tetragonal Al₃V (I4/mmm, no. 139), V randomly substituted for Al, D022 structure, 6.2 per 100 lattice sites, or 8% of the Al sites, begun with parallel moments by PBEsol → rough share of the projected density of states at the Fermi level (on Al) 4 %, rough share of the projected density of states at the Fermi level (on V) 96 %
amorphous Ir65Si35, melt-quenched by r2SCAN on PBEsol geometries (remark: not fully relaxed; a learned potential made the glass) → rough share of the projected density of states at the Fermi level (on Ir) 97 %, rough share of the projected density of states at the Fermi level (on Si) 3 %
orthorhombic NiSi (Pnma, no. 62), Ge randomly substituted for Si, Si-site fraction 6%, overall site fraction 3.1/100 by r2SCAN on PBEsol geometries → rough share of the projected density of states at the Fermi level (on Ni) 80 %, rough share of the projected density of states at the Fermi level (on Si) 18 %, rough share of the projected density of states at the Fermi level (on Ge) 2 %
WC (P-6m2), randomly placed C vacancies, 11.8 per 100 lattice sites, or 24% of the C sites by r2SCAN on PBEsol geometries → rough share of the projected density of states at the Fermi level (on W) 94 %, rough share of the projected density of states at the Fermi level (on C) 6 %
cubic IrAl (Pm3̄m, no. 221), random distribution of iridium vacancies, Ir-site fraction 6%, overall site fraction 2.8/100 by r2SCAN on PBEsol geometries → rough share of the projected density of states at the Fermi level (on Ir) 95 %, rough share of the projected density of states at the Fermi level (on Al) 5 %
tetragonal MoSi₂ (I4/mmm, no. 139), B randomly substituted for Si, Si-site fraction 9%, overall site fraction 5.8/100 by r2SCAN on PBEsol geometries → rough share of the projected density of states at the Fermi level (on Mo) 97 %, rough share of the projected density of states at the Fermi level (on Si) 2 %, rough share of the projected density of states at the Fermi level (on B) 1 %
cubic Al₃Sc (Pm3̄m, no. 221), H atoms randomly occupying interstitial sites, 5.8 per 100 lattice sites, initial site selected by a machine-learning potential by r2SCAN on PBEsol geometries (remark: the interstitials may not be on their most stable site) → rough share of the projected density of states at the Fermi level (on Sc) 68 %, rough share of the projected density of states at the Fermi level (on Al) 32 %, rough share of the projected density of states at the Fermi level (on H) 1 %
tetragonal CuAl₂ (I4/mcm, no. 140), random distribution of aluminum vacancies, Al-site fraction 9%, overall site fraction 6.2/100 by r2SCAN on PBEsol geometries → rough share of the projected density of states at the Fermi level (on Cu) 58 %, rough share of the projected density of states at the Fermi level (on Al) 42 %
Ru (P63/mmc), randomly placed interstitial H atoms, 6.2 per 100 lattice sites by r2SCAN on PBEsol geometries → rough share of the projected density of states at the Fermi level (on Ru) 100 %, rough share of the projected density of states at the Fermi level (on H) 0.0 %
cubic Mo (Im3̄m, no. 229), N atoms randomly occupying interstitial sites, N_defects/N_sites = 6.0/100 by r2SCAN on PBEsol geometries → rough share of the projected density of states at the Fermi level (on Mo) 99 %, rough share of the projected density of states at the Fermi level (on N) 1 %
orthorhombic IrSi (Pnma, no. 62), random distribution of iridium vacancies, Ir-site fraction 12%, overall site fraction 6.0/100 by r2SCAN on PBEsol geometries → rough share of the projected density of states at the Fermi level (on Si) 11 %, rough share of the projected density of states at the Fermi level (on Ir) 89 %
WSi2 (I4/mmm), randomly placed B atoms on Si sites, 12.2 per 100 lattice sites, or 18% of the Si sites by r2SCAN on PBEsol geometries → rough share of the projected density of states at the Fermi level (on W) 91 %, rough share of the projected density of states at the Fermi level (on Si) 7 %, rough share of the projected density of states at the Fermi level (on B) 3 %